DFT results

compound  space group  method  remark  mixing energy relative to LaRu3Ge2 and LaRu3Si2 in the P6/mmm structure [meV per atom]
LaRu3SiGe  No. 194  PBEsol  doubtful: the cell and its end members may not have kept one structure  7.570